Simulation summary

Crystal & Space group & Method & Electron band mass [m_e] \\
\hline
Ba$_2$CdPBi & Cmc2$_1$, #36 & SCAN+rVV10 & 0.12 \\
CuAgAsO3 & Pc & DFT-PBEsol & 2.58 \\